Task: estimate the HSE06-D3(BJ)//r²SCAN+rVV10 result for the reaction O-TiCl3* + O → O-TiOCl2* + Cl (ligand's substitution by a radical; following O-H* + TiCl4 → O-TiCl3* + HCl; the grafted Ti is bonded to one O and one OH of the surface) on anatase TiO2(001) surface hydroxylated with 4.7 singly coordinated (terminal) OH per nm² (1.28 nm² cell) (remark: not checked against measurements).
Answer: reaction energy (from the separated reactants to the separated products) -0.11 eV

Task: estimate the optB88-vdW//rev-vdW-DF2 result for OH* dissociation to H* and O* on the Rh(100) surface (remark: not checked against measurements).
Answer: reaction energy (each species adsorbed separately) 0.06 eV

Q: What does RPBE//rev-vdW-DF2 give for Cl transfer to the surface (CoCl2* → CoCl* + Cl*) on the Si-terminated CoSi2(111) slab with a preadsorbed H layer of 10.8 atoms nm⁻² (1.12 nm² cell) (remark: this method puts whole depositions too far uphill)?
A: The reaction energy (each species adsorbed separately) is -0.47 eV.

Task: estimate the r²SCAN on r²SCAN+rVV10 geometries result for the reaction Si-C + HBr → Si-Br + H-C of one molecule with one Si-C bond in hydrogenated amorphous silicon carbide (a-SiC:H, 42 at.% H, Si40C44H60 cell) (mean over 3 typical bonds) (remark: the same calculation in r2SCAN+rVV10 missed its lab check on reaction energies; the glass is a bond-switching model; many such bonds gave no path).
Answer: reaction energy (from the free gas and the empty glass, negative if favourable) 1.66 eV

Q: What does r²SCAN+rVV10//rev-vdW-DF2 give for the reaction CH2C(O)CHC(CH2)O* → CH2C(O)CHC(CH)O* + H* on Al/Ru-terminated RuAl(110) (remark: not checked against measurements; the slab's lower magnetic state isn't used)?
A: The reaction energy (each species adsorbed separately) is -0.35 eV.

Task: estimate the optB88-vdW//rev-vdW-DF2 result for the reaction SiH2I2* → SiH2I* + I* on Si-terminated tetragonal MoSi2(112) precovered with 4.0 N(CH3)2 per nm² (1.24 nm² cell) (remark: not checked against measurements).
Answer: reaction energy (each species adsorbed separately) -0.77 eV

Task: estimate the r²SCAN+rVV10 result for the reaction Ge-Ge + H2S → Ge-SH + H-Ge of one molecule with one Ge-Ge bond in glassy GeSe (at one 2.6 Å bond picked as typical, with the attacked Ge bonded to 3 Se and 1 Ge, and the leaving Ge to 2 Se and 1 Ge at angles of 94° and 103° to the bond) (remark: this method missed its lab check on reaction energies; a learned potential made the glass; the attacked bond doesn't fully break).
Answer: reaction energy (from the free gas and the empty glass, negative if favourable) 1.40 eV

Q: What does HSE06-D3(BJ)//r²SCAN+rVV10 give for the etch step CCl4(g) → CCl3 (on 1 Si) + Cl (on 1 Si), where the CCl3 is held only through its Cl, with no bond from its C to the surface (CCl4 breaking its C-Cl bond) on bare 4H-SiC(11-20) surface (1.07 nm² cell) (remark: not checked against measurements; a far lower form of the product probably exists)?
A: The reaction energy (from the separated reactants to the product) is -1.14 eV.